Calculated properties

the VN(100)/Mg2Ge(110) interface was studied in r2SCAN+rVV10 (remark: this method failed a lab check: work of separation), where its work of separation equals 1.08 J/m².